1. InGaZnO4 in the amorphous phase, In atom (bonded to 5 O; 2.22 Å from the defect) at an O vacancy (charge +2; the missing O was bonded to 1 In and 3 Zn; nearest metals Zn at 2.0 Å, In at 2.2 Å, Zn at 2.4 Å, Zn at 2.7 Å and Zn at 3.3 Å): r2SCAN (remark: such values missed their lab check, which had only other elements; a learned potential made the glass; includes a lasting rearrangement of the glass) quadrupole coupling C_Q of ¹¹⁵In 302 MHz, field-gradient asymmetry η 0.29